Simulation summary

* Pt on Si's site near the interface of pseudomorphic Si0.75Ge0.25 on Si(001), 1.9 Å into the Si from interface 1, at a site bonded to 4 Si: hybrid DFT (HSE06) (remark: one site in one model) net spin magnetic moment in charge state -2 0.00 μB, closest-neighbor bond length of the Pt atom, to Si, charge state -2 2.293 angstrom, net atomic charge on the Pt atom from IAO population analysis, charge state -2 0.24 e
* O dangling bond (backed by one Si) with added H near the interface of SiO2 on Si(110) (model 2), 3.6 Å into the amorphous SiO2 from interface 2: hybrid DFT (HSE06) (remark: one site in one model) net spin magnetic moment in charge state 0 0.00 μB
* O_i near the o-Hf0.5Zr0.5O2(100)/a-SiO2 interface, 5.6 Å into the orthorhombic Hf0.5Zr0.5O2 from interface 2, bonded to 2 Hf + 1 O at charge 0, bonded to 2 Hf + 1 Zr at charge -2: hybrid DFT (HSE06) (remark: one site in one model) net spin magnetic moment in charge state -1 1 μB, closest-neighbor bond length of the O atom, to Hf, charge state -1 2.055 angstrom, net atomic charge on the O atom from IAO population analysis, charge state -1 -0.62 e, maximum on-site spin moment from Hirshfeld partitioning, on O, charge state -1 0.47 μB
* an Al vacancy near the interface of SiO2 on the polar faces of Al0.25Ga0.75N, 5.9 Å into the Al0.25Ga0.75N from interface 1, the metal face, (0001), of Al0.25Ga0.75N against SiO2, at a site bonded to 4 N: hybrid DFT (HSE06) (remark: one site in one model) net spin magnetic moment in charge state -2 1 μB, shortest N–N internuclear distance across the vacancy with defect charge q = -2 3.53 angstrom, maximum on-site spin moment from Hirshfeld partitioning, on N, charge state -2 0.74 μB
* nitrogen on the oxygen site near the interface of a-HfO2 on a-InGaZn4O7, 0.2 Å into the amorphous InGaZn4O7 from interface 2, at a site bonded to 2 Hf + 1 Zn: hybrid DFT (HSE06) (remark: one site in one model) net spin magnetic moment in charge state 0 1 μB, closest-neighbor bond length of the N atom, to Zn, charge state 0 1.999 angstrom, net atomic charge on the N atom from IAO population analysis, charge state 0 -0.89 e, maximum on-site spin moment from Hirshfeld partitioning, on N, charge state 0 0.71 μB
* one H atom on a free-standing h-BN sheet, one layer thick, with a Stone–Wales bond-rotation defect, the relaxed defect's two sides differ, and one is called the upper, at its deepest site: HSE06-D3(BJ) on r²SCAN+rVV10 geometries (remark: bonds of the sheet break open; new bonds form within the sheet; the atom heals the defect) net spin moment 1 μB, computed HOMO–LUMO gap at the Γ point in a periodic sheet of 72 atoms 1.27 eV
* F-decorated V_O near the interface between the (001) face of monoclinic HfO2 and amorphous SiO2, 0.8 Å into the monoclinic HfO2 from interface 2: hybrid DFT (HSE06) (remark: one site in one model) net spin magnetic moment in charge state -1 0.00 μB, closest-neighbor bond length of the F atom, to Hf, charge state -1 2.021 angstrom, net atomic charge on the F atom from IAO population analysis, charge state -1 -0.47 e
* N_O defect near the interface of SiO2 with the polar faces of GaN, 0.7 Å into the amorphous SiO2 from interface 1, the Ga face, (0001), of GaN against SiO2, at a site bonded to 2 Ga + 1 Si: hybrid DFT (HSE06) (remark: one site in one model) net spin magnetic moment in charge state +1 0.00 μB, nearest-neighbor distance of the N atom, to N, charge state +1 1.643 angstrom, net atomic charge on the N atom from IAO population analysis, charge state +1 -0.65 e
* an O vacancy with added Cl near the interface of amorphous SiO2 on β-Ga2O3(-201), 1.0 Å into the β-Ga2O3 from interface 1: hybrid DFT (HSE06) (remark: one site in one model) net spin magnetic moment in charge state +1 0.00 μB, closest-neighbor bond length of the Cl atom, to Ga, charge state +1 2.264 angstrom, net atomic charge on the Cl atom from IAO population analysis, charge state +1 -0.02 e
* interstitial hydrogen near the 4H-SiC(0001)/Al2O3 interface, 0.2 Å into the amorphous Al2O3 from interface 2, the C face, (000-1), of 4H-SiC against Al2O3, bonded to 1 C at charge +1, bonded to 1 C at charge -1: hybrid DFT (HSE06) (remark: one site in one model) net spin magnetic moment in charge state +1 0.00 μB, closest-neighbor bond length of the H atom, to C, charge state +1 1.096 angstrom, net atomic charge on the H atom from IAO population analysis, charge state +1 0.17 e
* In on Hf's site near the interface of amorphous HfO2 on amorphous InGa3Zn2O8, 0.6 Å into the amorphous HfO2 from interface 2, at a site bonded to 6 O: hybrid DFT (HSE06) (remark: one site in one model) net spin magnetic moment in charge state -1 0.00 μB, closest-neighbor bond length of the In atom, to O, charge state -1 2.052 angstrom, net atomic charge on the In atom from IAO population analysis, charge state -1 1.15 e
* an O vacancy near the interface of Al2O3 on In0.5Ga0.5As(110), 2.5 Å into the amorphous Al2O3 from interface 2, the lower (110) face of In0.5Ga0.5As against Al2O3, at a site bonded to 3 Al: hybrid DFT (HSE06) (remark: one site in one model) net spin magnetic moment in charge state 0 0.00 μB, shortest Al–Al internuclear distance across the vacancy with defect charge q = 0 2.66 angstrom
* O vacancy with Mg in place of Hf beside it near the interface of amorphous HfO2 on amorphous In2O3, 0.6 Å into the amorphous In2O3 from interface 1: hybrid DFT (HSE06) (remark: one site in one model) net spin magnetic moment in charge state +1 1 μB, maximum on-site spin moment from Hirshfeld partitioning, on O, charge state +1 0.58 μB
* a Si dangling bond (backed by two N and one O) with Sb in place of the Si near the interface of Si4O5N2 on Si(001), 4.1 Å into the amorphous Si4O5N2 from interface 1: hybrid DFT (HSE06) (remark: one site in one model) net spin magnetic moment in charge state 0 0.00 μB, closest-neighbor bond length of the Sb atom, to O, charge state 0 1.978 angstrom, net atomic charge on the Sb atom from IAO population analysis, charge state 0 1.37 e
* interstitial O near the interface of amorphous HfO2 on amorphous Al2O3, 1.8 Å into the amorphous HfO2 from interface 1, bonded to 2 Al + 1 O at charge +2, bonded to 4 Al at charge -2: hybrid DFT (HSE06) (remark: one site in one model; the defect moves or rebonds away from this site) net spin magnetic moment in charge state 0 0.00 μB, closest-neighbor bond length of the O atom, to Al, charge state 0 1.770 angstrom, net atomic charge on the O atom from IAO population analysis, charge state 0 -0.85 e
* N at the O site near the Al0.25Ga0.75N(0001) interface with Al2O3 on top, 4.7 Å into the amorphous Al2O3 from interface 1, the Ga face, (0001), of Al0.25Ga0.75N against Al2O3, at a site bonded to 3 Al: hybrid DFT (HSE06) (remark: one site in one model) net spin magnetic moment in charge state -1 0.00 μB, closest-neighbor bond length of the N atom, to Al, charge state -1 1.809 angstrom, net atomic charge on the N atom from IAO population analysis, charge state -1 -1.14 e